Task: estimate the HSE06 hybrid DFT result for substitutional P on the S site in CsAu<sub>3</sub>S<sub>2</sub> [P-3m1] (substituted fraction x = 1/12).
Answer: lattice constant a 6.469 angstrom, c 5.562 angstrom, doped-site bond distance d<sub>avg</sub>, averaged over the 3 nearest neighbours 2.268 angstrom and volumetric strain based on volume per atom 1.604 %

Q: What does r2SCAN+D3(BJ) give for substitutional Te on the Se site (site 7 of 7) in Hf<sub>3</sub>ZrSSe<sub>7</sub> [P3m1] (substituted fraction x = 1/21)?
A: The lattice constant a is 3.753 angstrom, the c is 24.79 angstrom, the doped-site bond distance d<sub>avg</sub>, averaged over the 3 nearest neighbours is 2.869 angstrom and the volumetric strain based on volume per atom is 1.103 %.

Task: estimate the r2SCAN meta-GGA result for substitutional Fe on the Ni site in PdNiGe [P4/nmm] (dopant: Fe, 12.5%).
Answer: lattice constant a 3.606 angstrom, c 6.231 angstrom, doped-site bond distance d<sub>avg</sub>, averaged over the 12 nearest neighbours 2.601 angstrom and volumetric strain based on volume per atom 0.086 %

Task: estimate the DFT (PBEsol) result for Sn substituting for Sb in CaPt5Sb [P-1] (1 in 6) (remark: doubtful: the cells may differ in a second way, such as a distortion that only some of them made, so their differences needn't come from the stated change).
Answer: lattice constant a 5.319 angstrom, unit cell dimension b 5.298 angstrom and c 10.65 angstrom

Q: What does r2SCAN meta-GGA give for TiVRu [I4mm]?
A: The lattice constant a is 3.005 angstrom and the c is 9.379 angstrom.

Q: What does r2SCAN meta-GGA give for substitutional Nb on the Ti site in Ti<sub>2</sub>V<sub>3</sub>Fe [R-3m] (dopant: Nb, 25%)?
A: The lattice constant a is 5.019 angstrom, the c is 11.65 angstrom, the doped-site bond distance d<sub>avg</sub>, averaged over the 16 nearest neighbours is 2.931 angstrom and the volumetric strain based on volume per atom is 0.748 %.

Q: What does r2SCAN meta-GGA give for GaAlAsSb [P-4m2]?
A: The lattice constant a is 4.190 angstrom and the c is 11.79 angstrom.

Task: estimate the r2SCAN meta-GGA result for PtNi<sub>2</sub>B [Cmcm].
Answer: lattice constant a 2.836 angstrom, unit cell dimension b 8.363 angstrom and c 7.041 angstrom

Q: What does r2SCAN meta-GGA give for substitutional Cd on the Tl site in CsHgTlCl<sub>6</sub> [P312] (substituted fraction x = 1/6)?
A: The lattice constant a is 6.856 angstrom, the c is 7.808 angstrom, the doped-site bond distance d<sub>avg</sub>, averaged over the 6 nearest neighbours is 2.637 angstrom and the volumetric strain based on volume per atom is -0.380 %.

Q: What does r2SCAN meta-GGA give for Ga substituting for Zn in Nb3Ir4Zn [P4/mmm] (1 in 4)?
A: The lattice constant a is 2.883 angstrom, the c is 14.73 angstrom, the doped-site bond distance d<sub>avg</sub>, averaged over the 12 nearest neighbours is 2.715 angstrom and the volumetric strain based on volume per atom is 0.060 %.

Task: estimate the r2SCAN meta-GGA result for substitutional Li on the Zn site in Sc<sub>3</sub>ZnAl<sub>2</sub> [P4/mmm] (substituted fraction x = 1/4).
Answer: lattice constant a 3.309 angstrom, c 10.47 angstrom, doped-site bond distance d<sub>avg</sub>, averaged over the 8 nearest neighbours 2.886 angstrom and volumetric strain based on volume per atom 0.714 %

Q: What does DFT (PBEsol) give for CrIr<sub>7</sub> [Fm-3m]?
A: The lattice constant a is 7.613 angstrom.